First-principles data

r²SCAN+rVV10 gives antipolar orthorhombic (Pbca) ZrO2 with La on 12.5% of the cation sites and compensating vacancies on 3.12% of the O sites, with the dopants filling adjacent cation planes in turn, normal to the polar phase's c axis (stress-free, Zr28La4O62 cell) (remark: the antipolar phase is strongly distorted) an effective coordination number of La of 7.7, a mean bond length of La of 2.442 Å, an effective coordination number of Zr of 6.7, a mean bond length of Zr of 2.152 Å, an effective coordination number of O of 3.4 and a mean bond length of O of 2.168 Å.
r²SCAN+rVV10 gives antipolar o-HfO2 (Pbca) with 12.5% La cation substitution compensated by 3.12% vacancies on the O sublattice (fully relaxed Hf28La4O62 supercell, one special quasi-random structure) an effective coordination number of La of 7.0, a mean bond length of La of 2.419 Å, an effective coordination number of Hf of 6.5, a mean bond length of Hf of 2.128 Å, an effective coordination number of O of 3.2 and a mean bond length of O of 2.139 Å.
r²SCAN+rVV10 predicts that polar orthorhombic (Pca21) ZrO2 with La on 6.25% of the cation sites and compensating vacancies on 1.56% of the O sites ((111) film at 0% biaxial strain, one quasi-random Zr30La2O63 cell) has an effective coordination number of La of 6.6, a mean bond length of La of 2.396 Å, an effective coordination number of Zr of 6.6, a mean bond length of Zr of 2.144 Å, an effective coordination number of O of 3.3 and a mean bond length of O of 2.149 Å.
r²SCAN+rVV10 predicts that La,Ga-codoped polar orthorhombic (Pca2_1) Hf0.5Zr0.5O2 with La on 3.12% and Ga on 3.12% of the cation sites and compensating vacancies on 1.56% of the O sites (fully relaxed Hf15Zr15LaGaO63 supercell, one special quasi-random structure) has an effective coordination number of La of 6.4, a mean bond length of La of 2.414 Å, an effective coordination number of Hf of 6.7, a mean bond length of Hf of 2.128 Å, an effective coordination number of Zr of 6.7 and a mean bond length of Zr of 2.144 Å.
r²SCAN+rVV10 predicts that La,Al-codoped polar orthorhombic (Pca2_1) HfO2 with La on 6.25% and Al on 6.25% of the cation sites and compensating vacancies on 3.12% of the O sites (fully relaxed Hf28La2Al2O62 supercell, one special quasi-random structure) (remark: the polar phase is strongly distorted) has an effective coordination number of La of 7.2, a mean bond length of La of 2.423 Å, an effective coordination number of Hf of 6.4, a mean bond length of Hf of 2.119 Å, an effective coordination number of Al of 4.8 and a mean bond length of Al of 1.890 Å.
r²SCAN+rVV10 gives an anatase cell of 8 TiO2 units in which lanthanum replaces 1 of the titanium atoms and fluorine replaces 1 of the oxygen atoms (most stable of the configurations tested, unstressed, monoclinic Cm) (remark: not checked against measurements; functionals give different space groups) an effective coordination number of La of 5.7, a largest displacement of La from its ideal site of 0.10 Å, a largest displacement of O from its ideal site of 0.65 Å and a largest displacement of F from its ideal site of 0.85 Å.
r²SCAN+rVV10 predicts that dual cation-doped m-Hf0.5Zr0.5O2 (P21/c) with La on 3.12% and Al on 3.12% of cation sites and charge-compensating vacancies on 1.56% of O sites (fully relaxed Hf15Zr15LaAlO63 supercell, one special quasi-random structure) has an effective coordination number of La of 5.9, a mean bond length of La of 2.367 Å, an effective coordination number of Hf of 6.6, a mean bond length of Hf of 2.121 Å, an effective coordination number of Zr of 6.6 and a mean bond length of Zr of 2.137 Å.
r²SCAN+rVV10 predicts that La,F-codoped polar orthorhombic HfO2 (Pca2₁) with La on 3.12% of cation sites and F on 1.56% of anion sites (fully relaxed Hf31LaO63F supercell, one special quasi-random structure) has an effective coordination number of La of 6.8, a mean bond length of La of 2.354 Å, an effective coordination number of Hf of 6.8, a mean bond length of Hf of 2.134 Å, an effective coordination number of O of 3.4 and a mean bond length of O of 2.135 Å.
r²SCAN+rVV10 gives dual cation-doped m-Hf0.5Zr0.5O2 (P21/c) with La on 6.25% and Ce on 3.12% of cation sites and charge-compensating vacancies on 1.56% of O sites (fully relaxed Zr15Hf14La2CeO63 supercell, one special quasi-random structure) an effective coordination number of La of 6.7, a mean bond length of La of 2.383 Å, an effective coordination number of Hf of 6.6, a mean bond length of Hf of 2.129 Å, an effective coordination number of Zr of 6.6 and a mean bond length of Zr of 2.142 Å.
r²SCAN+rVV10 gives monoclinic (P21/c) ZrO2 with La on 6.25% of the cation sites and Ta on 6.25% of the cation sites (clamped to the polar phase's (001) plane at 0% biaxial strain, in its own lowest orientation, one quasi-random Zr28La2Ta2O64 cell) an effective coordination number of La of 6.7, a mean bond length of La of 2.355 Å, an effective coordination number of Zr of 6.7, a mean bond length of Zr of 2.143 Å, an effective coordination number of Ta of 6.5 and a mean bond length of Ta of 2.045 Å.
r²SCAN+rVV10 gives monoclinic (P21/c) Hf0.5Zr0.5O2 with La on 12.5% of the cation sites and Ta on 12.5% of the cation sites (stress-free, one quasi-random Hf12Zr12La4Ta4O64 cell) an effective coordination number of La of 6.6, a mean bond length of La of 2.354 Å, an effective coordination number of Hf of 6.7, a mean bond length of Hf of 2.137 Å, an effective coordination number of Zr of 6.6 and a mean bond length of Zr of 2.147 Å.
r²SCAN+rVV10 predicts that the polar Pca2₁ phase of Hf0.5Zr0.5O2 with 6.25 cat.% La and compensating vacancies on 1.56% of O sites ((001) thin film under -2% biaxial strain, one quasirandom Hf15Zr15La2O63 supercell) has an effective coordination number of La of 6.6, a mean bond length of La of 2.387 Å, an effective coordination number of Hf of 6.7, a mean bond length of Hf of 2.118 Å, an effective coordination number of Zr of 6.6 and a mean bond length of Zr of 2.126 Å.
r²SCAN+rVV10 predicts that tetragonal (P42/nmc) ZrO2 with La on 3.12% of the cation sites, Ga on 3.12% of the cation sites and compensating vacancies on 1.56% of the O sites (stress-free, one quasi-random Zr30LaGaO63 cell) has an effective coordination number of La of 7.7, a mean bond length of La of 2.445 Å, an effective coordination number of Zr of 6.6, a mean bond length of Zr of 2.152 Å, an effective coordination number of Ga of 4.0 and a mean bond length of Ga of 1.881 Å.
r²SCAN+rVV10 predicts that a perovskite-type SrTiO3/LaAlO3 superlattice with (001) interfaces (P4bm symmetry, alternating blocks of 2 and 2 cation planes, mechanically free) (remark: not checked against measurements) has an effective coordination number of La of 11.1, a largest displacement of La from its ideal site of 0.17 Å, a mean bond length of Ti of 1.934 Å, a shortest bond of Ti of 1.852 Å, an effective coordination number of Ti of 5.7 and a largest displacement of Ti from its ideal site of 0.17 Å.
r²SCAN+rVV10 gives antipolar o-HfO2 (Pbca) with 18.8% La cation substitution compensated by 4.69% vacancies on the O sublattice (fully relaxed Hf26La6O61 supercell, one special quasi-random structure) (remark: the antipolar phase is strongly distorted) an effective coordination number of La of 7.1, a mean bond length of La of 2.441 Å, an effective coordination number of Hf of 6.5, a mean bond length of Hf of 2.127 Å, an effective coordination number of O of 3.2 and a mean bond length of O of 2.148 Å.
r²SCAN+rVV10 predicts that tetragonal (P42/nmc) HfO2 with La on 12.5% of the cation sites, Ge on 6.25% of the cation sites and compensating vacancies on 3.12% of the O sites (stress-free, one quasi-random Hf26La4Ge2O62 cell) (remark: the tetragonal cell is distorted, and is tetragonal only on average) has an effective coordination number of La of 7.5, a mean bond length of La of 2.438 Å, an effective coordination number of Hf of 6.5, a mean bond length of Hf of 2.132 Å, an effective coordination number of Ge of 4.0 and a mean bond length of Ge of 1.784 Å.
r²SCAN+rVV10 predicts that dual cation-doped m-Hf0.5Zr0.5O2 (P21/c) with La on 3.12% and Y on 3.12% of cation sites and charge-compensating vacancies on 1.56% of O sites (fully relaxed Hf15Zr15LaYO63 supercell, one special quasi-random structure) has an effective coordination number of La of 5.8, a mean bond length of La of 2.364 Å, an effective coordination number of Hf of 6.6, a mean bond length of Hf of 2.124 Å, an effective coordination number of Zr of 6.6 and a mean bond length of Zr of 2.141 Å.
r²SCAN+rVV10 predicts that tetragonal (P42/nmc) HfO2:La with La at a cation-site fraction of 12.5% and compensating V_O at an O-site fraction of 3.12% (ε_xx = ε_yy = 0% referred to the polar phase's (111) plane, this phase's own lowest-energy orientation, one SQS realization, Hf28La4O62) (remark: the tetragonal cell is distorted, and is tetragonal only on average; nearer to cubic than to tetragonal) has an effective coordination number of La of 7.6, a mean bond length of La of 2.443 Å, an effective coordination number of Hf of 6.6, a mean bond length of Hf of 2.134 Å, an effective coordination number of O of 3.3 and a mean bond length of O of 2.150 Å.
r²SCAN+rVV10 gives the tetragonal P42/nmc phase of ZrO2 with La (3.12% of cation sites) and Gd (3.12% of cation sites), charge-balanced by vacancies on 1.56% of the O sublattice (fully relaxed Zr30LaGdO63 supercell, one special quasi-random structure) an effective coordination number of La of 7.5, a mean bond length of La of 2.439 Å, an effective coordination number of Zr of 6.6, a mean bond length of Zr of 2.153 Å, an effective coordination number of Gd of 7.8 and a mean bond length of Gd of 2.352 Å.
r²SCAN+rVV10 gives antipolar orthorhombic (Pbca) ZrO2 with La on 12.5% of the cation sites, Ce on 6.25% of the cation sites and compensating vacancies on 3.12% of the O sites (stress-free, one quasi-random Zr26La4Ce2O62 cell) (remark: the antipolar phase is strongly distorted) an effective coordination number of La of 7.0, a mean bond length of La of 2.421 Å, an effective coordination number of Zr of 6.6, a mean bond length of Zr of 2.149 Å, an effective coordination number of Ce of 7.4 and a mean bond length of Ce of 2.326 Å.
r²SCAN+rVV10 gives polar orthorhombic (Pca21) HfO2 with La on 12.5% of the cation sites and Nb on 12.5% of the cation sites (fully relaxed Hf24La4Nb4O64 supercell, one special quasi-random structure) an effective coordination number of La of 6.8, a mean bond length of La of 2.371 Å, an effective coordination number of Hf of 6.6, a mean bond length of Hf of 2.136 Å, an effective coordination number of Nb of 6.0 and a mean bond length of Nb of 2.020 Å.
r²SCAN+rVV10 gives tetragonal (P42/nmc) HfO2 with La on 3.12% of the cation sites, Al on 3.12% of the cation sites and compensating vacancies on 1.56% of the O sites (stress-free, one quasi-random Hf30LaAlO63 cell) (remark: the tetragonal cell is distorted, and is tetragonal only on average) an effective coordination number of La of 8.9, a mean bond length of La of 2.515 Å, an effective coordination number of Hf of 6.7, a mean bond length of Hf of 2.134 Å, an effective coordination number of Al of 4.5 and a mean bond length of Al of 1.860 Å.
r²SCAN+rVV10 predicts that the Ruddlesden-Popper phase Sr3Ti2O7 with 2 La-for-Sr and 2 Sc-for-Ti substitutions per 2 formula units (lowest-energy arrangement identified, zero stress, space group P-1) (remark: not checked against measurements) has an effective coordination number of La of 6.8, a largest displacement of La from its ideal site of 0.11 Å, a mean bond length of Ti of 1.953 Å, a shortest bond of Ti of 1.909 Å, an effective coordination number of Ti of 5.9 and a largest displacement of Ti from its ideal site of 0.04 Å.
r²SCAN+rVV10 predicts that polar orthorhombic (Pca21) ZrO2 with La on 6.25% of the cation sites and Nb on 6.25% of the cation sites ((001) thin film under -2% biaxial strain, one quasirandom Zr28La2Nb2O64 supercell) has an effective coordination number of La of 6.8, a mean bond length of La of 2.357 Å, an effective coordination number of Zr of 6.7, a mean bond length of Zr of 2.133 Å, an effective coordination number of Nb of 6.5 and a mean bond length of Nb of 2.034 Å.